DFT results

Within BEEF-vdW, La2Ni2GeSi(11-20) surface (P-6m2) (4.1 Å thick film) is found to have a WF of 3.78 eV. CsTlK2S2 (Pmn2_1) was studied in SCAN, where its optical absorption threshold at 10 per micron equals 2.574 eV, its reflectance R at λ = 589 nm equals 19.48 %, its real refractive index (589 nm) equals 2.580, its optical extinction coefficient at a wavelength of 589 nm equals 0.001, its real refractive index (193 nm) equals 1.429 and its optical extinction coefficient at a wavelength of 193 nm equals 0.852. A Bi_Sn center in stannite-type Cu2CdSnSe4 (substituted fraction x = 1/4) was studied in DFT (r2SCAN), where its substitution energy E_sub equals 1.03 eV. Within PET-OMat-S+D3(BJ) (machine-learned potential), a Br_I center (site 2 of 3) in ZrI2Cl (Amm2) (substituted fraction x = 1/16) is found to have a substitution energy E_sub of -0.48 eV. Within r2SCAN+SOC, CaZnSn (F-43m) is found to have a D(E) averaged from about 0.4 eV below to about 0.4 eV above EF of 0.105 states/eV per atom. Within DFT (r2SCAN), D019 Co3Pt(0001) surface (P6_3/mmc) (4.1 Å thick film) is found to have a D(E) averaged from about 0.2 eV below to about 0.2 eV above EF of 0.849 states/eV per atom, a spin polarization near EF of -64.25 % and a maximum local spin moment of 2.173 μB. Within hybrid DFT (HSE06), Rb2Cd2SSe2(110) surface (C2/m) (8.1 Å thick film) is found to have an ionization energy of 4.76 eV. A neutral V_Pt center (next to 4 In, 6 Pd and 2 Pt) in PtPdIn (C2/m) (36-atom simulation cell, with respect to the elemental phases) was studied in hybrid DFT (HSE06) (remark: doubtful: it includes the strain energy of another functional's geometry), where its E_form equals 1.03 eV. Within hybrid DFT (HSE06), the (100) surface of CoCu5Al (I4mm) (6.5 Å film) is found to have a net magnetization of 0.29 μB/atom. Within DFT (PBEsol), a thin film exposing the (110) face of VPt3Zn2 (thickness ≈ 8 Å, indexed as {110} in the underlying tetragonal cell, Ni substituted for the outermost Pt) is found to have a WF of 4.45 eV. Within DFT (PBEsol), a Ta_Nb center in ZrNb2P (Cmcm) (substituted fraction x = 1/12) is found to have a D(E) averaged from about 0.4 eV below to about 0.4 eV above EF of 0.542 states/eV per atom. Within MACE-MPA-0 (machine-learned potential), La3FeAu(010) surface (C2/m) (5.7 Å thick film) is found to have a surface energy γ of 0.74 J m-2. ordered In0.25Al0.75N(11-20) surface (R3m) (8.0 Å thick film) was studied in SCAN (remark: doubtful: it includes the strain energy of another functional's geometry), where its surface energy γ equals 1.90 J m-2. The (100) surface of Ti5In2Sn (I4/mmm) (10.3 Å film) was studied in DFT (LDA), where its calculated Eg equals 0.00 eV. Within DFT (r2SCAN), Zn7Al (Fm-3m) is found to have a lattice parameter along the a axis of 7.759 Å. BaSrLa8Mg2 (I4/mmm) was studied in r2SCAN+SOC, where its D(E) averaged from about 0.4 eV below to about 0.4 eV above EF equals 1.318 states/eV per atom.